Computed values

Crystal & Space group & Method & Result \\
\hline
La2Rh4Sn3 & No. 64 & DFT-r2SCAN & mean Bader basin volume (La) 21.3 Å³; mean Bader basin volume (Rh) 20.7 Å³; mean Bader basin volume (Sn) 20.1 Å³ \\
La2RuCu & Fm-3m & DFT-r2SCAN & interband ε2 (3 eV) 20; interband ε2 (5 eV) 7.6 \\
C17H18N2S2 & No. 2 & r²SCAN+rVV10 & distance to the next valence band 0.03 eV \\
strontium copper tungstate (Sr2CuWO6) & No. 12 & DFT-r2SCAN & distance to the next valence band of its spin 0.48 eV \\
CaCu6Sb2 & P4/mmm & DFT-r2SCAN & reflectance (450 nm) 41 %; reflectance (550 nm) 51 %; reflectance (633 nm) 57 %; reflectance (650 nm) 57 % \\
Sc4Au2O & I4/mmm & DFT-r2SCAN & interband ε2 (3 eV) 9.2; interband ε2 (5 eV) 6.7 \\
RbMn(NO2)3 & No. 146 & r²SCAN+U & mean Bader basin volume (Rb) 24.0 Å³; mean Bader basin volume (Mn) 10.6 Å³; mean Bader basin volume (N) 8.8 Å³; mean Bader basin volume (O) 13.7 Å³ \\
Ba13Y6F43 & R3 & DFT-r2SCAN & states at the Fermi level 0.20 per eV per atom \\
NiPt6Ge & No. 69 & r²SCAN+SOC & magnetic anisotropy constant 2.60 MJ/m³; magnetic anisotropy energy 1.9 meV per magnetic atom; spin magnetisation 0.15 T \\
Ca3Zn2In2 & No. 65 & DFT-r2SCAN & interband ε2 (3 eV) 7.5; interband ε2 (5 eV) 3.9 \\
Na3Pa2NpSe6 & No. 12 & r²SCAN+rVV10 & theoretical whole band gap of the insulating spin 2.60 eV \\
AgPdPt2O6 & No. 65 & DFT-r2SCAN & elastic constant (C11) 348 GPa; elastic constant (C12) 168 GPa; elastic constant (C13) 123 GPa; elastic constant (C22) 316 GPa; elastic constant (C23) 158 GPa; elastic constant (C33) 305 GPa \\
ordered BaMg0.5Zn0.5 & No. 225 & DFT-r2SCAN & interband ε2 (3 eV) 6.8; interband ε2 (5 eV) 1.7 \\
SrMg3GeN4 & No. 8 & r²SCAN+SOC & r2SCAN gap with the coupling 1.72 eV \\
MgAg2Ga6 & No. 14 & DFT-r2SCAN & resistivity times mean free path along worst axis 19.4 ×10⁻¹⁶ Ω m² \\
UCr4C4 & No. 87 & DFT-r2SCAN & mean Bader basin volume (U) 16.4 Å³; mean Bader basin volume (Cr) 9.4 Å³; mean Bader basin volume (C) 10.9 Å³ \\
Mg2InWO6 & No. 1 & r²SCAN+U & mean Bader charge (Mg) 1.76 e; mean Bader charge (In) 1.97 e; mean Bader charge (W) 2.87 e; mean Bader charge (O) -1.39 e \\
C7H12O2 & No. 4 & r²SCAN+rVV10 & bulk modulus 12 GPa \\
Pt5Cu2 & No. 15 & DFT-r2SCAN & nearest neighbours (Pt–Cu) 2.67 Å; nearest neighbours (Pt–Pt) 2.67 Å \\
Nb5Pt3 & No. 65 & DFT-r2SCAN & absorption of a small sphere in water (400 to 700 nm) 12 μm²/μm³; absorption of a small sphere in water (700 to 1350 nm) 3.2 μm²/μm³ \\
YMg2Ru & No. 63 & DFT-r2SCAN & nearest neighbours (Mg–Ru) 2.74 Å; nearest neighbours (Y–Ru) 2.88 Å \\
C36 NbZn2 & No. 194 & DFT-r2SCAN & interband ε2 (0.5 eV) 71; interband ε2 (0.75 eV) 52; interband ε2 (1 eV) 48; interband ε2 (1.25 eV) 40; interband ε2 (1.5 eV) 33; interband ε2 (2 eV) 20 \\
CaCoTe2O8 & Cmmm & r²SCAN+U & field gradient Vzz (Ca) 3.01 ×10²¹ V/m²; field gradient's asymmetry (Ca) 0.08; quadrupole coupling size (Ca) 2.97 MHz; highest NQR line (Ca) 0.637 MHz; field gradient Vzz (Co) 13.1 ×10²¹ V/m²; field gradient's asymmetry (Co) 0.79 \\
Ti6RhBi2 & No. 189 & DFT-r2SCAN & magnetic moment 0.00 μB/atom \\